Computed values

| Crystal | Method | Remark | Result |
|---|---|---|---|
| Al0.9375Ga0.0625As0.875Sb0.125/Al0.1875Ga0.8125As0.75Sb0.25 on GaAs(001) | HSE06 with spin–orbit coupling | - | band offset CBM(Al0.1875Ga0.8125As0.75Sb0.25) − CBM(Al0.9375Ga0.0625As0.875Sb0.125) 0.129 eV; band offset VBM(Al0.9375Ga0.0625As0.875Sb0.125) − VBM(Al0.1875Ga0.8125As0.75Sb0.25) -0.563 eV; calculated band gap of Al0.9375Ga0.0625As0.875Sb0.125 1.624 eV; calculated band gap of Al0.1875Ga0.8125As0.75Sb0.25 1.190 eV |
| amorphous Sn0.7Si0.3O2 on GaN | r2SCAN | a learned potential made the glass | gate insulator density ρ_ins 4.579 g/cm^3; high-frequency dielectric constant of the insulator 3.142 |